We ran r2SCAN on the (0001) surface of Ti2TaAu2B4 in P-3m1 and found that its adsorption energy of intact H2O (r²SCAN) is -0.27 eV.